H6 Li2 O6 Pt1 (P-3, trigonal); r2SCAN+rVV10 shifted to the HSE06 gap; refractive index for 589 nm light polarised normal to the c axis: 1.89; refractive index nc at 589 nm: 1.90
B3 Li6 Nd1 O9 (P2₁/c, monoclinic); r2SCAN shifted to the HSE06 gap; n (λ = 589 nm, E at 22° to c): 1.60; index of refraction for b-polarized light (589 nm): 1.66; refractive index n at 38° from [100] (λ = 589 nm): 1.66